Relaxed structures from a DFT study of interstitial O at the As core of the 90° Shockley partial in GaAs (F-43m)

They can include metastable forms and reference structures, such as a clean host or a free molecule. Learned potentials proposed many of the starting structures, and made any amorphous part.

The defect in the dipole's cell (As288Ga288O, charge -3, net moment 1 μB), relaxed in r2SCAN:
577
Lattice="19.6274 -19.6999 0.0151 21.968 19.6999 -0.0305 0 0 16.0337" pbc="T T T"
As 20.427 -16.825 0.025
Ga 22.714 -15.993 0.018
As 15.67 -13.544 0.013
As 22.62 -13.534 0.011
Ga 17.988 -12.719 0.014
As 10.981 -10.26 0.017
As 17.969 -10.255 0.009
Ga 20.289 -9.434 0.006
As 20.336 -6.974 0.007
Ga 29.524 -6.172 0.006
Ga 8.602 -6.117 0.015
Ga 15.706 -6.145 0.001
Ga 22.658 -6.143 0.002
As 8.511 -3.659 0.017
As 22.8 -3.684 0.001
As 29.591 -3.712 0.016
Ga 3.826 -2.863 0.019
Ga 18.199 -2.872 0.003
Ga 25.134 -2.845 -0.003
As 18.537 -0.428 0.003
Ga 20.862 0.417 -0.004
As 35.43 2.804 0
As 21.132 2.869 -0.002
As 28.144 2.937 0.022
Ga 30.581 3.602 0.032
Ga 23.462 3.71 0
Ga 37.737 3.689 -0.005
Ga 16.634 3.75 -0.003
As 30.598 6.101 -0.001
As 16.708 6.183 -0.008
As 23.577 6.167 -0.004
Ga 32.937 6.942 -0.007
Ga 19.002 6.989 -0.007
Ga 25.907 6.99 -0.002
As 19.028 9.431 -0.011
As 25.945 9.45 -0.008
Ga 14.443 10.192 -0.009
Ga 21.324 10.265 -0.01
Ga 28.274 10.269 -0.008
As 14.429 12.616 0.004
As 21.293 12.715 -0.014
As 28.251 12.733 -0.015
Ga 23.592 13.547 -0.013
As 23.495 15.999 -0.015
Ga 31.921 -3.017 0.114
As 3.485 -0.411 0.096
Ga 1.152 0.42 0.054
Ga 7.914 0.401 0.059
Ga 27.918 0.513 0.119
Ga 13.88 0.618 0.273
As 32.447 -0.627 0.514
Ga 11.64 0.611 1.305
As 34.715 -0.634 1.725
Ga 12.182 -6.056 1.943
As 12.245 -3.571 1.852
As 10.963 2.933 1.894
Ga 8.7 7.026 1.944
As 16.958 -16.835 2.028
Ga 19.26 -15.997 2.028
As 19.156 -13.54 2.018
As 26.043 -13.497 1.989
Ga 14.453 -12.766 2.018
Ga 21.463 -12.716 2.013
As 14.462 -10.275 2.01
As 21.44 -10.258 2.009
As 28.307 -10.242 1.985
Ga 30.612 -9.476 1.997
Ga 9.82 -9.396 2.025
Ga 16.794 -9.443 2.015
Ga 23.744 -9.421 2.007
As 16.844 -6.971 2.019
As 23.786 -6.969 2.006
As 30.61 -7.049 2.006
As 9.834 -6.9 2.015
Ga 32.923 -6.335 2.042
Ga 19.183 -6.155 2.012
Ga 26.096 -6.147 2.002
As 5.038 -3.667 2.03
As 19.321 -3.694 2.017
As 26.206 -3.693 2.008
Ga 35.127 -3.047 1.96
Ga 21.665 -2.855 2.002
Ga 28.514 -2.872 2.036
Ga 14.687 -2.814 1.979
As 21.982 -0.406 1.997
Ga 17.496 0.406 2.029
Ga 24.348 0.428 1.957
Ga 39.277 0.409 2.001
As 4.237 2.876 2.006
As 17.709 2.864 2
As 24.615 2.885 1.995
Ga 34.118 3.532 2.002
Ga 20.012 3.697 2.004
Ga 26.968 3.736 2.024
Ga 6.488 3.761 1.964
Ga 13.205 3.821 1.966
As 34.091 6.051 1.992
As 13.268 6.239 1.993
As 20.125 6.152 1.999
As 27.067 6.192 2.011
Ga 15.576 6.98 1.998
Ga 22.435 6.989 2.002
Ga 29.428 6.967 2.002
As 15.588 9.409 2
As 22.475 9.445 1.997
As 29.458 9.451 1.994
Ga 17.877 10.236 1.992
Ga 24.788 10.278 1.999
As 17.845 12.675 1.983
As 24.768 12.737 1.995
Ga 20.124 13.523 1.987
Ga 27.086 13.572 1.997
As 20.022 15.971 1.979
Ga 22.295 16.816 1.982
As 21.976 19.272 1.995
As 32.901 -3.937 2.11
Ga 7.356 -2.79 2.066
As 15.207 -0.403 2.058
As 28.837 -0.433 2.121
Ga 4.668 0.428 2.082
As 31.671 2.787 2.079
As 7.049 -0.335 2.209
Ga 31.164 0.359 2.325
As 11.755 -0.362 3.633
Ga 11.196 -2.753 3.913
As 38.091 -0.449 3.939
Ga 9.854 3.807 3.924
As 9.844 6.238 3.937
As 20.431 -16.827 4.026
Ga 22.721 -15.992 4.026
As 15.643 -13.585 4.02
As 22.617 -13.537 4.016
Ga 17.966 -12.744 4.02
Ga 24.908 -12.703 4.007
As 10.978 -10.279 4.024
As 17.959 -10.278 4.014
As 24.88 -10.252 4.007
Ga 13.297 -9.406 4.006
Ga 20.28 -9.449 4.012
Ga 27.178 -9.431 3.996
As 20.331 -6.989 4.01
As 27.202 -6.989 4.005
As 13.325 -6.911 3.983
Ga 29.509 -6.203 4.013
Ga 15.68 -6.12 4.021
Ga 22.648 -6.148 4.007
Ga 8.68 -6.004 4.026
As 29.573 -3.768 4.022
As 36.251 -3.79 3.997
As 15.781 -3.651 4.029
As 22.778 -3.693 4.006
As 8.709 -3.495 4.032
Ga 3.792 -2.874 4.02
Ga 18.164 -2.856 4.015
Ga 25.099 -2.853 4.009
As 3.449 -0.42 4.024
As 25.373 -0.402 4.003
Ga 35.645 0.291 3.965
Ga 1.123 0.414 4.014
Ga 14.053 0.393 4.045
Ga 20.856 0.416 4.022
As 35.352 2.762 3.996
As 14.28 2.867 3.953
As 21.14 2.869 4.006
As 28.098 2.882 4.029
As 7.571 3.001 3.991
Ga 37.684 3.642 3.993
Ga 16.576 3.679 3.998
Ga 23.471 3.705 4.004
As 16.682 6.131 4.001
As 30.564 6.136 4.025
As 23.589 6.169 4.003
Ga 32.925 6.916 4.006
Ga 12.135 7.024 3.993
Ga 18.98 6.962 4.002
Ga 25.915 7.015 4.014
As 12.132 9.447 3.993
As 19.013 9.412 3.999
As 25.965 9.479 4.005
Ga 14.448 10.191 4.011
Ga 21.311 10.252 4
Ga 28.302 10.307 4.001
As 14.434 12.605 4.029
As 21.277 12.705 3.995
As 28.312 12.791 3.995
Ga 16.698 13.478 3.99
Ga 23.575 13.537 3.995
As 23.467 15.989 3.989
Ga 18.859 16.81 3.976
Ga 31.855 -2.941 4.098
As 18.51 -0.412 4.074
Ga 27.695 0.441 4.055
Ga 30.505 3.661 4.07
As 32.312 -0.571 4.225
Ga 8.082 0.614 4.292
Ga 10.316 0.605 5.329
As 10.939 2.929 5.905
As 16.934 -16.85 6.023
Ga 19.241 -16.013 6.025
As 19.146 -13.553 6.024
As 26.04 -13.499 6.023
Ga 14.437 -12.783 6.02
Ga 21.454 -12.726 6.02
As 14.455 -10.29 6.005
As 21.431 -10.266 6.017
As 28.31 -10.253 5.994
Ga 16.788 -9.459 6.015
Ga 30.611 -9.469 6.009
Ga 9.818 -9.405 6.027
Ga 23.735 -9.428 6.007
As 16.844 -6.99 6.009
As 23.773 -6.976 6.011
As 30.614 -7.047 6.012
As 9.832 -6.909 6.027
Ga 32.915 -6.287 6.04
Ga 19.179 -6.168 6.011
Ga 26.082 -6.152 6.006
Ga 12.177 -6.061 6.006
As 5.01 -3.697 6.014
As 19.312 -3.71 6.008
As 26.184 -3.702 6.012
As 12.233 -3.571 6.004
Ga 35.137 -2.967 6.016
Ga 21.649 -2.871 6.007
Ga 28.495 -2.888 6.014
Ga 7.314 -2.811 6.013
As 34.739 -0.581 6.029
As 21.955 -0.422 6.017
As 28.761 -0.444 6.024
Ga 24.268 0.437 6.003
Ga 39.226 0.387 5.968
As 4.229 2.878 6.016
As 17.687 2.858 6.01
As 24.596 2.885 6.016
Ga 34.08 3.488 6.025
Ga 13.23 3.716 5.966
Ga 20.005 3.683 6.007
Ga 26.953 3.714 6.031
Ga 6.491 3.761 6.019
As 34.079 6.021 6.005
As 20.12 6.142 6.007
As 13.257 6.163 5.981
As 27.061 6.178 6.02
Ga 8.704 7.011 5.957
Ga 15.558 6.956 6.006
Ga 22.432 6.976 6.006
Ga 29.412 6.978 6.031
As 15.582 9.392 6.015
As 22.47 9.435 6.003
As 29.451 9.457 6.013
Ga 17.871 10.232 6.002
Ga 24.781 10.269 6.008
As 17.839 12.674 6
As 24.755 12.725 5.998
Ga 20.117 13.53 5.996
Ga 27.071 13.55 5.994
As 20.017 15.981 5.987
Ga 22.291 16.825 5.991
As 21.975 19.282 5.985
As 32.905 -3.889 6.071
Ga 14.643 -2.787 6.056
As 6.76 -0.4 6.092
Ga 31.122 0.256 6.137
Ga 4.48 0.415 6.056
Ga 17.318 0.413 6.073
As 31.638 2.734 6.052
As 14.925 -0.335 6.198
As 10.205 -0.387 7.635
Ga 10.821 -2.777 7.911
Ga 9.868 3.777 7.924
As 20.42 -16.831 8.029
Ga 22.708 -16 8.028
As 15.648 -13.57 8.025
As 22.614 -13.542 8.023
Ga 17.968 -12.736 8.026
Ga 24.895 -12.679 8.014
As 10.973 -10.282 8.032
As 17.955 -10.27 8.024
As 24.872 -10.237 8.012
Ga 13.303 -9.44 8.011
Ga 20.275 -9.446 8.02
Ga 27.176 -9.434 7.996
As 13.353 -6.96 7.988
As 20.319 -6.987 8.021
As 27.197 -6.995 8.004
Ga 15.7 -6.153 8.016
Ga 22.637 -6.156 8.016
Ga 29.502 -6.209 8.009
Ga 8.601 -6.118 8.031
As 29.567 -3.777 8.003
As 36.247 -3.79 8.029
As 8.511 -3.66 8.033
As 15.831 -3.694 8.012
As 22.755 -3.7 8.019
Ga 3.819 -2.864 8.03
Ga 18.192 -2.878 8.019
Ga 25.073 -2.86 8.007
As 18.523 -0.432 8.021
As 25.334 -0.409 8.016
As 38.191 -0.45 8.002
Ga 1.125 0.41 8.04
Ga 20.842 0.417 8.011
Ga 27.659 0.419 7.974
As 35.384 2.748 8.007
As 7.626 2.882 7.998
As 21.129 2.866 8.018
As 28.094 2.858 8.032
As 14.354 3 8.006
Ga 16.637 3.747 8.015
Ga 23.461 3.705 8.022
Ga 37.686 3.659 7.997
As 30.566 6.105 8.035
As 9.838 6.21 7.956
As 16.71 6.18 8.014
As 23.577 6.163 8.018
Ga 32.92 6.911 8.009
Ga 12.138 6.985 7.981
Ga 19.003 6.99 8.011
Ga 25.906 6.987 8.027
As 12.139 9.411 7.981
As 19.026 9.434 8.008
As 25.944 9.448 8.016
Ga 14.439 10.205 8.016
Ga 21.322 10.266 8.006
Ga 28.273 10.264 8.022
As 14.421 12.63 8.033
As 21.288 12.717 8
As 28.251 12.729 8.007
Ga 16.694 13.483 8.009
Ga 23.586 13.549 8.003
As 23.487 16 7.993
Ga 18.858 16.801 7.996
Ga 31.849 -2.947 8.061
As 32.257 -0.572 8.106
As 3.468 -0.413 8.096
Ga 35.816 0.275 8.056
Ga 7.915 0.4 8.072
Ga 30.511 3.614 8.052
Ga 13.886 0.617 8.289
Ga 11.643 0.611 9.322
As 12.245 -3.574 9.868
As 28.752 -0.464 9.928
As 10.963 2.933 9.911
As 16.955 -16.838 10.024
Ga 19.254 -16.001 10.03
As 19.155 -13.544 10.027
As 26.043 -13.502 10.002
Ga 14.449 -12.771 10.032
Ga 21.459 -12.722 10.025
As 14.459 -10.28 10.024
As 21.433 -10.265 10.022
As 28.311 -10.25 9.995
Ga 30.628 -9.501 9.997
Ga 9.818 -9.404 10.039
Ga 16.791 -9.447 10.03
Ga 23.735 -9.433 10.02
As 30.634 -7.084 9.986
As 16.838 -6.975 10.035
As 23.77 -6.982 10.018
As 9.832 -6.906 10.03
Ga 19.175 -6.16 10.029
Ga 26.079 -6.17 10.007
Ga 32.913 -6.246 10.05
Ga 12.181 -6.059 9.958
As 5.036 -3.665 10.042
As 19.304 -3.7 10.038
As 26.172 -3.718 10.004
Ga 21.643 -2.864 10.027
Ga 28.478 -2.918 9.983
Ga 35.153 -2.871 10.025
Ga 14.687 -2.816 9.997
As 34.651 -0.501 10.025
As 21.913 -0.412 10.041
Ga 24.245 0.434 10.022
Ga 39.303 0.406 9.991
As 4.233 2.874 10.017
As 17.709 2.86 10.02
As 24.602 2.88 10.032
Ga 34.142 3.511 10.015
Ga 20.012 3.694 10.025
Ga 26.973 3.695 10.044
Ga 6.486 3.757 9.977
Ga 13.206 3.823 9.983
As 34.09 6.036 10.009
As 20.125 6.149 10.016
As 13.267 6.241 10.011
As 27.07 6.161 10.033
Ga 29.429 6.943 10.05
Ga 8.701 7.021 9.956
Ga 15.574 6.984 10.017
Ga 22.434 6.988 10.021
As 15.586 9.415 10.02
As 22.474 9.445 10.014
As 29.458 9.434 10.026
Ga 17.876 10.238 10.014
Ga 24.787 10.28 10.018
As 17.846 12.677 10.011
As 24.766 12.739 10.01
Ga 20.125 13.526 10.005
Ga 27.084 13.574 10.014
As 20.027 15.972 9.996
Ga 22.298 16.816 9.997
As 21.996 19.271 10.003
As 32.916 -3.828 10.071
Ga 7.354 -2.789 10.08
As 15.207 -0.404 10.079
Ga 31.135 0.276 10.073
Ga 4.661 0.426 10.084
Ga 17.497 0.403 10.054
As 31.694 2.726 10.055
As 7.045 -0.334 10.22
As 11.753 -0.363 11.65
As 29.52 -3.946 11.939
Ga 11.195 -2.753 11.929
Ga 35.922 0.36 11.87
Ga 27.662 0.454 11.865
Ga 9.852 3.809 11.94
As 20.427 -16.826 12.037
Ga 22.717 -15.997 12.038
As 15.675 -13.55 12.032
As 22.611 -13.544 12.03
Ga 17.99 -12.724 12.032
Ga 24.902 -12.719 12.021
As 10.979 -10.275 12.038
As 17.97 -10.262 12.03
As 24.865 -10.273 12.02
Ga 27.162 -9.471 12.006
Ga 13.301 -9.401 12.02
Ga 20.288 -9.441 12.027
As 20.333 -6.983 12.027
As 27.169 -7.04 12.01
As 13.325 -6.908 11.999
Ga 29.489 -6.348 11.984
Ga 15.681 -6.118 12.038
Ga 22.649 -6.15 12.022
Ga 8.679 -6.005 12.04
As 36.265 -3.766 12.013
As 22.776 -3.694 12.024
As 15.779 -3.65 12.05
As 8.707 -3.495 12.047
Ga 3.797 -2.872 12.035
Ga 18.163 -2.857 12.042
Ga 25.099 -2.868 12.008
As 3.463 -0.417 12.038
As 25.365 -0.412 12.018
As 38.26 -0.434 12.012
Ga 1.143 0.42 12.021
As 35.434 2.812 12.013
As 14.277 2.869 11.972
As 21.137 2.869 12.031
As 7.569 3.003 12.007
Ga 16.574 3.677 12.016
Ga 23.466 3.711 12.031
Ga 37.735 3.686 11.999
As 16.68 6.129 12.017
As 9.844 6.241 11.954
As 23.587 6.172 12.025
Ga 32.938 6.922 12.014
Ga 12.136 7.028 12.013
Ga 18.98 6.957 12.018
Ga 25.918 7.004 12.029
As 19.016 9.406 12.013
As 12.133 9.453 12.013
As 25.967 9.472 12.02
Ga 14.443 10.217 12.022
Ga 21.311 10.252 12.016
Ga 28.303 10.307 12.02
As 14.429 12.643 12.028
As 21.283 12.704 12.009
As 28.311 12.791 12.012
Ga 16.703 13.498 12.013
Ga 23.579 13.538 12.011
As 23.473 15.99 12.004
Ga 18.885 16.811 12.003
Ga 31.769 -3.091 12.083
As 18.501 -0.412 12.109
Ga 14.05 0.394 12.065
Ga 20.842 0.418 12.075
As 28.145 2.856 12.058
Ga 30.601 3.556 12.08
As 30.597 6.067 12.06
Ga 8.076 0.615 12.306
As 31.339 -0.687 12.432
Ga 10.312 0.605 13.344
As 29.078 -0.757 13.454
As 34.89 -0.461 13.896
As 10.936 2.93 13.922
As 16.961 -16.829 14.045
Ga 19.263 -15.999 14.047
As 19.159 -13.54 14.041
As 26.04 -13.497 14.041
Ga 14.496 -12.721 14.034
Ga 21.464 -12.721 14.038
As 21.435 -10.263 14.034
As 14.482 -10.245 14.022
As 28.312 -10.249 14.012
Ga 30.616 -9.463 14.036
Ga 9.819 -9.402 14.041
Ga 16.812 -9.432 14.033
Ga 23.737 -9.435 14.024
As 16.859 -6.969 14.028
As 23.771 -6.984 14.027
As 30.617 -7.035 14.035
As 9.831 -6.906 14.043
Ga 19.194 -6.155 14.032
Ga 26.08 -6.185 14.019
Ga 12.178 -6.059 14.023
As 5.011 -3.693 14.031
As 19.329 -3.7 14.03
As 26.175 -3.736 14.015
As 12.232 -3.57 14.022
Ga 28.517 -3.106 13.958
Ga 21.67 -2.862 14.034
Ga 35.118 -2.924 13.994
Ga 7.315 -2.809 14.031
As 22.001 -0.416 14.049
Ga 24.332 0.437 14.047
Ga 39.348 0.422 14.006
As 4.226 2.881 14.034
As 17.684 2.858 14.029
As 24.609 2.887 14.034
Ga 13.226 3.72 13.985
Ga 20 3.686 14.027
Ga 26.967 3.702 14.042
Ga 34.236 3.652 14.027
Ga 6.489 3.762 14.037
As 20.118 6.143 14.024
As 34.146 6.13 14.022
As 13.253 6.169 14.003
As 27.073 6.168 14.03
Ga 8.706 7.013 13.976
Ga 15.555 6.959 14.016
Ga 22.428 6.981 14.024
Ga 29.43 6.96 14.037
As 15.58 9.395 14.019
As 22.47 9.438 14.02
As 29.457 9.445 14.024
Ga 17.875 10.221 14.014
Ga 24.782 10.27 14.02
As 17.854 12.661 14.003
As 24.757 12.725 14.014
Ga 20.131 13.524 14.014
Ga 27.072 13.555 14.009
As 20.04 15.975 14.007
Ga 22.313 16.824 14.014
As 22.054 19.286 14.023
Ga 32.925 -6.279 14.054
As 32.9 -3.857 14.083
Ga 14.641 -2.786 14.076
As 6.761 -0.398 14.111
Ga 4.481 0.418 14.078
Ga 17.31 0.414 14.101
As 31.902 2.778 14.103
As 14.919 -0.335 14.22
Ga 32.593 0.376 14.275
O 29.306 0.09 14.969
As 10.203 -0.387 15.652
Ga 10.82 -2.775 15.929
Ga 35.938 0.357 15.909
Ga 9.866 3.779 15.942
Ga 24.901 -12.67 16.034
As 24.882 -10.226 16.032
Ga 13.313 -9.425 16.031
Ga 27.188 -9.419 16.017
As 27.216 -6.972 16.028
As 13.358 -6.949 16.007
As 36.259 -3.802 15.983
As 15.837 -3.688 16.03
As 25.547 -0.403 15.989
As 38.255 -0.441 16.001
As 7.624 2.884 16.017
As 14.352 3 16.022
As 9.837 6.213 15.977
Ga 12.134 6.995 16.005
As 12.133 9.425 16.014
Ga 16.706 13.463 15.998
Ga 18.872 16.795 16.004
